DFT results

Q: What does HISS give for an O vacancy near the interface of amorphous SiO2 on β-Ga2O3(-201) (1.0 Å into the β-Ga2O3 from interface 1) (remark: one site in one model; the same calculation in HSE06 missed its lab check)?
A: The ε(+2/0) above the β-Ga₂O₃ valence band maximum is 3.13 eV.